Computed values

We ran TPSS on Sc3Fe2Si3 (space group Cmcm) (+2.25% shear deformation between [100] and [010]) and found that its calculated band gap is 0.00 eV.